Calculated properties

CsKLiAlH$_{6}$ (F-43m, #216) / PBEsol / polycrystalline shear wave velocity: 2.632 km/s / Θ$_{D}$ (elastic): 369.1 K
VTi3C3N (R3m), neutral C-on-N antisite, 32-atom cell / HSE06 / average DOS within approximately ±0.4 eV of the Fermi level: 0.220 states/eV per atom
Sn$_{2}$Zr$_{3}$Se$_{8}$ (110) surface (C2/m, #12), 20.0 Å film / HSE06 / E$_{vac}$ − E$_{CBM}$: 4.30 eV
zinc indium selenide (P-42m, #111), P substitutional on Se (P$_{\mathrm{Se}}$), 1 in 16 / r²SCAN / total spin magnetic moment of the cell: 1 μ_B / largest single-site spin moment (m$_{max}$): 0.473 μ_B
hexagonal lithium cadmium borate, In substitutional on Cd (In$_{\mathrm{Cd}}$), 1 in 6 / r²SCAN (remark: doubtful) / total spin magnetic moment of the cell: 0.185 μ_B / largest single-site spin moment (m$_{max}$): 0.022 μ_B
Sc$_{3}$Zn$_{4}$Sn$_{2}$ (P-62m, #189) / HSE06 / heat of formation: -0.48 eV/atom
Sr$_{2}$SbBr, (001)-oriented slab, about 10 Å thick ({100} on the underlying cubic axes) / HSE06 / calculated energy gap: 1.62 eV
Mg$_{3}$MoN$_{4}$ (Pmn2$_{1}$, #31), Ag substitutional on Mg (Ag$_{\mathrm{Mg}}$) (site 1 of 2), 1 in 12 / PBEsol / substitution energy E$_{sub}$: 4.62 eV
In2Se (P63/mmc), (0001) surface, 16.9 Å film / PBEsol / average DOS within approximately ±0.2 eV of the Fermi level: 0.325 states/eV per atom
RbNaSe (P4/nmm), (100) surface, 4.8 Å film / r²SCAN / E$_{vac}$ − E$_{CBM}$: 0.92 eV
Ga$_{4}$BP$_{5}$ (I-4m2, #119), Ge substitutional on P (Ge$_{\mathrm{P}}$) (site 2 of 3), 1 in 25 / PET-MAD-S 1.6 (machine-learned potential) / substitution energy E$_{sub}$: 1.38 eV
Rb$_{6}$Zn$_{3}$PTe$_{5}$ (P1, #1), middle pair / HSE06 / calculated width of the largest electronic gap close to E$_{F}$: 1.250 eV / calculated energy gap between occupied and unoccupied states: 1.210 eV / total spin magnetic moment of the cell: 2 μ_B / largest single-site spin moment (m$_{max}$): 0.473 μ_B / E$_{int}$ of the pair (< 0 for attraction): 0.003 eV
WMoSeTe3, sheet / r²SCAN (remark: doubtful) / valence band maximum below the vacuum level: 5.19 eV
orthorhombic tungsten diphosphide, Fe substitutional on W (Fe$_{\mathrm{W}}$), 1 in 12 / HSEsol / average DOS within approximately ±0.4 eV of the Fermi level: 0.133 states/eV per atom / near-E$_{F}$ spin polarization: 3.75 % / total spin magnetic moment of the cell: 2.068 μ_B / largest single-site spin moment (m$_{max}$): 2.616 μ_B
SrIr$_{2}$B$_{2}$ (Fddd, #70), Ga substitutional on B (Ga$_{\mathrm{B}}$), 1 in 12 / optB88-vdW / average DOS within approximately ±0.4 eV of the Fermi level: 0.205 states/eV per atom
ZrHf2SeS5 (Cm) / r²SCAN (remark: doubtful) / average electron effective mass: 0.62 mₑ